Calculated properties

Q: What does r²SCAN+U ΔSCF, scaled to measurement give for YAlSe3 (P21/c, #14)?
A: The estimated energy of Ce³⁺'s lowest 4f-5d absorption is 2.54 eV.

Q: What does DFT (r2SCAN) give for PrGa2Al2 (I4/mmm, #139)?
A: The formation energy is -0.51 eV per atom.

Q: What does DFT (r2SCAN) give for the B_i defect in ordered Hf0.75Zr0.25N (P63/mmc, #194) (remark: with one N atom pushed out of its site)?
A: The binding energy of one added B atom is -2.80 eV and the volume that one added B atom takes up is 13.1 Å³.

Task: estimate the DFT (r2SCAN) result for ordered Zr0.5Ti1.5Sb (I4mm, #107) (remark: the magnetic order is undecided).
Answer: largest atomic moment 0.11 μB, magnetisation 0.02 T, size of the spin polarisation at Fermi level 16 % and lead of parallel spins over the best other order 0.0 meV per magnetic atom

Task: estimate the DFT (r2SCAN) result for PbIr2O6 (P-31m).
Answer: density 9.38 g/cm³, energy above competing phases 73 meV/atom, cohesive energy 4.71 eV/atom and states at Fermi level 0.35 per eV per atom

Q: What does r²SCAN+rVV10 give for the (211) surface of InGaBi2 (I-42d)?
A: The surface energy is 0.52 J/m².

Task: estimate the a hydrogen-like model (on r²SCAN's band mass) result for the Te_Y defect in YTa3N6 (P21/m, #11) (remark: a hydrogen-like estimate).
Answer: defect's donor level, below the conduction-band bottom 0.00 eV and defect's deepest level, from the nearer band edge 0.00 eV

Task: estimate the hybrid DFT (HSE06) result for LaCuOS (P4/nmm, #129).
Answer: formation energy -2.22 eV per atom

Q: What does DFT (r2SCAN) give for the (102) surface of MgHgZn2S4 (I-42m) (remark: on (102), next to Hg and S)?
A: The barrier to splitting adsorbed H2 in r2SCAN is 1.13 eV, the barrier to splitting gaseous H2 in r2SCAN is 0.983 eV, the energy of H2's fragments side by side in r2SCAN is 0.08 eV and the transition-state energy for splitting H2 in r2SCAN is 0.98 eV.

Task: estimate the DFT (r2SCAN) result for the β-Ag2CO3(10-10) surface.
Answer: surface energy 0.58 J/m²

Task: estimate the DFT (r2SCAN) result for a dilute As solute in MgTi5N6 (C2/m).
Answer: heat of solution of As on N's site 3.49 eV, heat of solution of As on N's site at saturation 4.83 eV and change of volume by one atom of As on N's site 15.3 Å³

Q: What does DFT (r2SCAN) give for the CaTa2O6(100) surface (Pm-3, #200) (remark: the crystal distorts in a learned potential)?
A: The semilocal electron affinity is 4.01 eV and the semilocal ionisation energy is 7.00 eV.

Q: What does DFT (r2SCAN) give for K2PtIn (P4/nmm)?
A: The formation energy is -0.30 eV per atom.

Task: estimate the DFT (r2SCAN) result for the SrPt2Zn4(221) surface (P42/mnm, #136).
Answer: surface energy 1.08 J/m²

Task: estimate the DFT (r2SCAN) result for InMo3S3 (P63/m, #176).
Answer: formation energy -0.61 eV per atom

Task: estimate the r²SCAN+rVV10 result for Rb2PdF5 (P4/mmm, #123).
Answer: shear modulus 14 GPa